Simulation summary

Cu substituting for Si at the coincidence interface of Si-terminated CoSi2(111) with N-terminated wurtzite AlN(000-1), one solute atom per 1.10 nm², matched at 9:13 surface cells, rotated by 13.9°, AlN strained by 0.7% and 0.7%
functional: DFT-r2SCAN
remark: this method missed its lab check; an idealized interface, with no sites tried inside the AlN; the conductor would break within itself first
Rice-Wang change in the work of separation per solute atom (negative if embrittling) (solute on the CoSi2 fracture surface): 0.96 eV
change in the work of separation per area (solute on the CoSi2 fracture surface): 0.14 J/m²

Ni at the coincidence interface of Rh(111) with N-terminated wurtzite AlN(000-1), one solute atom per 0.75 nm², matched at 4:3 surface cells, rotated by 30°, AlN strained by -0.1% and -0.1%
functional: DFT-r2SCAN
remark: this method missed its lab check; an idealized interface, with no sites tried inside the AlN; includes a transfer of charge that parted faces wouldn't have
Rice-Wang change in the work of separation per solute atom (negative if embrittling) (solute on the AlN fracture surface): -0.86 eV
change in the work of separation per area (solute on the AlN fracture surface): -0.18 J/m²